Computed values

| crystal | space group | case | experiment | method | remark | theoretical band gap [eV] |
|---|---|---|---|---|---|---|
| Mg2CuInSe4 | I-4 | at 6 GPa | - | DFT-HSE06 | - | 2.28 |
| Mn-Fe-Ni compound Mn2Fe3Ni2 | I4mm | -3% biaxial strain in the (110) plane, other dimensions held | - | DFT-PBEsol | doubtful | 0.00 |
| NbSeSH | R3m | -3% uniaxial strain along [11-20] | - | r²SCAN+D3(BJ) | - | 1.63 |
| MoRuIrO6 | P3m1 | -1.2% biaxial strain in the (0001) plane | - | PBEsol+DMFT | - | 0.00 |
| La2InSi2 | C2/m | - | - | DFT-PBEsol | - | 0.00 |
| Ir-Ni compound Ir5Ni | Amm2 | - | - | BLYP | - | 0.00 |
| C2HCl5 | Pnma | at 2 GPa | - | DFT (LDA) | - | 4.46 |
| CsHgTlCl6 | P312 | - | - | DFT-HSE06 | - | 3.39 |
| Mg2ZnAs2 | Ibam | - | - | vdW-DF2 | - | 0.00 |
| orthorhombic LaTaO4 | - | - | - | DFT-r2SCAN | - | 3.84 |
| Ba4CuAuSb2 | P4/mmm | - | - | HSE12s | - | 0.53 |
| MgCd3S3Se | Pmmm | +1.5% biaxial strain in the (100) plane, other dimensions held | - | r²SCAN+rVV10 | - | 0.32 |
| yttrium scandium indium nitride YSc2InN4 | P2/m | - | - | B3LYP | - | 2.32 |
| Na2H4ScO4Cl | P4/nmm | on the lattice of Na2H4AlO4Cl | - | evGW0@r²SCAN | - | 7.78 |
| Ti-Ni-Pb compound TiNiPb | Cmcm | - | - | DFT-r2SCAN | - | 0.00 |
| Ti-Ni-Au compound TiNi4Au | F-43m | - | - | WC | - | 0.00 |
| vanadium titanium carbide V4TiC5 | R-3m | at 3 GPa | - | DFT-HSE06 | - | 0.00 |
| Ga4SiC4 | P6_3mc | - | - | DFT-r2SCAN | - | 1.02 |
| AgCu2PS4 | I-42m | - | - | DFT-HSE06 | - | 2.62 |
| potassium cadmium tin iodide K2CdSnI6 | R3 | +2% biaxial strain in the (0001) plane, other dimensions held | - | r²SCANh | - | 2.11 |
| B2 MgO | - | at 8 GPa | MgO (rock salt, Fm-3m) at ambient pressure: band gap = 7.7 eV | DD-RSH-CAM | - | 6.32 |
| MnFe8Pt3Pd4 | P4mm | - | - | HSE12s | - | 0.00 |
| Hf-Mn-Li compound HfMn3Li8 | P3m1 | on the lattice of HfMn3Zn8 | - | DFT-PBEsol | - | 0.00 |
| copper silver aluminum telluride CuAgAl2Te4 | P1 | - | - | sX-LDA | - | 0.49 |